DFT results

cubic GaFeMnW in F-43m by MACE-MPA-0 (machine-learned potential) => Hill shear modulus 84.69 GPa, VRH Young's modulus 224.3 GPa, C11 273.6 GPa, C12 182.3 GPa, C44 128.0 GPa, Poisson's ratio from the Hill-averaged bulk and shear moduli 0.324
orthorhombic ordered In₀.₈₇₅Al₀.₁₂₅Sb in Amm2 by r2SCAN+D3(BJ) => calculated minimum direct energy gap 0.350 eV
cubic MgKCl₃ by SevenNet-l3i5 (machine-learned potential) => longitudinal sound velocity v_l (polycrystalline) 4.908 km s⁻¹, speed of sound (shear waves, polycrystal) 2.747 km s⁻¹, Debye temperature from elastic wave velocities 309.9 K
tetragonal MoAg₂MgSe₄ in I-4 by PET-OMat-S (machine-learned potential) (remark: not the ground state) => Hill shear modulus 13.54 GPa, VRH Young's modulus 37.19 GPa, C11 60.96 GPa, C12 42.41 GPa, C13 43.74 GPa, C33 59.81 GPa